Crystal & Case & Functional & Remark & Result \\
\hline
α-SiO$_{2}$ (cristobalite) (101) functionalized with 4.9 NH$_{2}$ groups per nm² & etch step (*O)2SiF2 + HF(g) → (*O)SiF3 + *OH (HF breaking the Si-O back bond; once the site has reacted with 1 HF), lateral cell size: 1.63 nm² & r²SCAN+rVV10 & this method missed its lab check on barriers; the surface is metastable, as it has a lower form & E(TS) − E(adsorbed reactants) 1.35 eV; transition-state energy relative to the separated reactants 0.69 eV; reverse activation energy 0.91 eV \\
hydrogen-terminated germanium (111) with one Ge-H bond per top-layer atom & etch step (*Ge)GeH2(OH) → *GeH + GeH(OH)(g) (GeH(OH) leaving), lateral cell size: 1.25 nm² & HSE06-D3(BJ)//r²SCAN+rVV10 & r2SCAN+rVV10 missed its lab check on barriers & reaction barrier 1.75 eV; ΔE$_{overall}$ (maximum of later-state minus earlier-state energy, incl. desorption) 1.75 eV \\
bare Si(111), with adatoms and rest atoms (2×2) & etch step CF4(g) → CF3 (on 1 Si) + F (on 1 Si), with the surface's Si-Si parted (CF4 breaking its C-F bond), 1.54 nm² cell & HSE06-D3(BJ)//r²SCAN+rVV10 & not checked against measurements; a spin crossing wasn't calculated & forward activation barrier starting from the adsorbed reactant 1.77 eV; transition-state energy relative to the separated reactants 1.60 eV; reverse activation energy 3.57 eV; overall barrier height, max(E$_{j}$ − E$_{i}$) for state j after state i 1.77 eV \\
(10$\bar{1}$0)-oriented β-Si$_{3}$N$_{4}$ covered by NH$_{2}$ and NH species at respective areal densities of 4.5 and 4.5 per nm² & etch step (*N)SiF3 + HF(g) + NH3(g) → *NH + NH3(g) + SiF4(g) (HF breaking the last Si-N back bond, with NH3 as the proton's relay; once the site has reacted with 2 HF; the site also has a dative bond to *NH2), lateral cell size: 1.32 nm² & RPBE//r²SCAN+rVV10 & r2SCAN+rVV10 missed its lab check on barriers & E(TS) − E(adsorbed reactants) 1.00 eV; transition-state energy relative to the separated reactants 0.24 eV; E(TS) − E(adsorbed products) 1.68 eV; ΔE$_{overall}$ (maximum of later-state minus earlier-state energy, incl. desorption) 1.00 eV \\